Calculated properties

compound & space group & system & expt. & functional & remark & result \\
\hline
Fe5Co3B4 & Cm & -1.6% biaxial strain in the (010) plane & - & DFT (LDA) & doubtful & DOS near E$_{F}$ (about ±0.4 eV) 1.008 states/eV per atom \\
Hf$_{2}$PbCaO$_{6}$ & Pmm2 & - & - & DFT-PBEsol & doubtful & hole eff. mass (directional harmonic avg.) 2.101 mₑ \\
In$_{5}$PAs$_{2}$Sb$_{2}$ & R3m & at 0.5 GPa & - & DFT-PBE & - & relative volume change -1.087 % \\
ordered Ga$_{0.2}$Al$_{0.8}$P & R3m & - & - & TPSS & doubtful: it includes the strain energy of another functional's geometry & formation energy from the elements -0.60 eV atom⁻¹ \\
CdHgTe2 & P3m1 & at 1 GPa & - & DFT-PBE & without LO-TO splitting & maximum zone-center phonon frequency (no LO-TO splitting) 148 cm-1 \\
Mn$_{4}$ZnCdO$_{8}$ & F222 & +3% biaxial strain in the (001) plane, other dimensions held & - & DFT-PBEsol & - & net magnetic moment μ 0.00 Bohr magnetons per atom \\
dhcp aluminum & - & +2% biaxial strain in the (0001) plane & - & EAM (force field) & - & elastic strain energy 4.259 meV atom⁻¹; average in-plane normal stress (+ tensile, − compressive) 2.103 GPa \\
CuCo & C2/m & - & - & DFT (LDA) & - & DOS near E$_{F}$ (about ±0.2 eV) 0.838 states/eV per atom; average Fermi velocity 3.113 10⁵ m/s; spin polarisation near the Fermi level -61.62 %; highest spin magnetic moment among all atomic sites 1.590 μ_B \\
SnGe$_{2}$N$_{4}$ & R3m & - & - & DFT-PBEsol & - & θ$_{D}$ from the mean sound velocity 633.7 K \\
Re$_{3}$W & Pmma & - & - & DFT-PBEsol & - & mass density 20.59 g/cm3; mean distance to the closest neighbouring atom 2.627 angstrom; cell length a 3.099 angstrom; b lattice parameter 4.387 angstrom; c-axis lattice parameter 8.811 angstrom; mean bond length between the Re site and its 8 nearest neighbours 2.697 angstrom \\
Ta$_{2}$Ti$_{3}$ & P3m1 & - & - & DFT-PBEsol & - & formation energy from the elements 0.13 eV atom⁻¹ \\
ordered Ta$_{0.25}$Nb$_{0.75}$C & Pmmm & -1.5% uniaxial strain along [001] & - & DFT-PBEsol & - & V/N 10.9 Å^3/atom \\
Zn$_{3}$SSe$_{2}$ & P3m1 & - & - & DFT-PBE & - & formation energy from the elements -0.52 eV atom⁻¹ \\
antimony telluride (Sb$_{2}$Te$_{3}$) & R$\bar{3}$m & +0.75% uniaxial strain along [11-20] & unstrained Sb2Te3 (tetradymite, R-3m): band gap 0.3 eV (298 K) & hybrid DFT (HSE06) & doubtful: the step to a band edge, which was taken from another method's bands, may not hold here & computed energy band gap 0.00 eV \\
AuCa$_{2}$N & Fm$\bar{3}$m & at 7.5 GPa & - & LAK & - & m$_{e}$* 0.18 mₑ \\
Ti$_{2}$AgNaRb$_{2}$O$_{6}$ & C2 & +4.5% shear strain between [001] and [010] & - & DFT (r2SCAN) & - & mean distance to the closest neighbouring atom 2.086 angstrom; d$_{min}$(O–first shell) 1.759 angstrom; maximum first-shell O–neighbour separation r$_{max}$ 1.998 angstrom \\
WZrSi$_{2}$ & Pmmm & at 3 GPa & - & DFT (LDA) & - & V/N 15.2 Å^3/atom \\
Ta2O5 & Pmm2 & -2% biaxial strain in the (001) plane & - & DFT-PBE & - & hole eff. mass (directional harmonic avg.) 1.965 mₑ; elastic strain energy 11.90 meV atom⁻¹; average in-plane normal stress (+ tensile, − compressive) -7.238 GPa \\
Ni$_{2}$MnRb$_{3}$F$_{9}$ & P6$_{3}$/mmc & - & - & PBE+U & - & cell length a 6.015 angstrom; c-axis lattice parameter 14.73 angstrom \\
InAuSb2 & R3m & - & - & PET-OMat-S (machine-learned potential) & - & formation energy from the elements 0.03 eV atom⁻¹ \\
Ni$_{5}$Fe$_{2}$ & C2/m & +4.5% biaxial strain in the (001) plane, other dimensions held & - & revPBE & - & net magnetic moment μ 1.24 Bohr magnetons per atom \\
GaY$_{2}$N$_{3}$ & I4/mmm & - & - & DFT-PBEsol & - & elastic stiffness coefficient c$_{13}$ 108.8 GPa; elastic stiffness coefficient c$_{33}$ 302.6 GPa; elastic stiffness coefficient c$_{44}$ 106.8 GPa \\
Ti$_{2}$N$_{2}$S & Cmc2$_{1}$ & at 4 GPa & - & PET-MAD-S 1.6 (machine-learned potential) & - & V/N 16.8 Å^3/atom \\
ordered Ge$_{0.75}$Si$_{0.25}$O$_{2}$ & R$\bar{3}$ & - & - & mBJ & - & computed energy band gap 3.23 eV \\